Calculated properties

VAu₈ [No. 139], (110)-oriented surface, film thickness 12.3 Å by DFT-r2SCAN (remark: not the ground state) => vacuum work function 4.9 eV
indium [No. 213], (001)-oriented surface, film thickness 6.0 Å by DFT-r2SCAN => vacuum work function 4.0 eV; vs measured: In (tetragonal, In type, I4/mmm): work function = 4.08 eV
CaAuAl₂ [No. 63], (001)-oriented surface, film thickness 14.0 Å by HSEsol => vacuum work function 4.2 eV
MgNbCo₂ [No. 225], (110)-oriented surface, film thickness 10.6 Å by r2SCAN+rVV10 => vacuum work function 4.4 eV
BeCu [Pm-3m], (110) surface, 20.7 Å film by r2SCAN+D4 => vacuum work function 5.1 eV
RhTeBr, neutral missing rhodium atom in a sheet, periodic cell with 36 atoms by DFT-HSE06 (remark: doubtful) => vacuum work function 5.8 eV
La₃W₂N₆ [No. 139], (101)-oriented surface, film thickness 11.7 Å by DFT-HSE06 => vacuum work function 2.7 eV
Nb2GaC MAX phase [P63/mmc], (11-20) surface, 6.2 Å film by optPBE-vdW => vacuum work function 3.8 eV
titanium arsenide [No. 198], (001)-oriented surface, film thickness 10.0 Å by DFT-HSE06 => vacuum work function 4.3 eV
MgInSnBi, (110)-cut slab, thickness: approx. 7 Å, indexing: ordered cell, substitution: Pb for outermost In by vdW-DF3-opt1 => vacuum work function 4.1 eV
WPd12 [Im-3], (001) surface, 3.7 Å film by vdW-DF3-opt2 => vacuum work function 5.1 eV
CaAg₄Zn₂ [No. 139], (100)-oriented surface, film thickness 10.4 Å by r2SCAN+rVV10 => vacuum work function 4.1 eV
La₂AgF₈ [No. 12], (010)-oriented surface, film thickness 5.6 Å by r2SCAN+SOC => vacuum work function 5.9 eV
double perovskite MgLa₂IrO₆, (010)-oriented surface, film thickness 8.4 Å by DFT-PBEsol => vacuum work function 4.6 eV
Ag2In [Pnma], (010) surface, 8.4 Å film by r2SCAN+SOC => vacuum work function 4.2 eV
NiAuSnSb [No. 156], (112̄0)-oriented surface, film thickness 8.2 Å by optB86b-vdW => vacuum work function 4.8 eV